DFT results

HgMnSe₂ (112̄0) (R3̄m) (6.7-Å-thick slab) was studied in r2SCAN, where its net magnetization equals 0.80 μB per atom.
The point defect v_Co (q = 0) (site 2 of 3) in Co₄TiW (P6̄m2) (36-atom supercell, elemental reference states) was studied in MACE-MPA-0 (machine-learned potential), where its defect formation enthalpy ΔH_f equals 1.70 eV.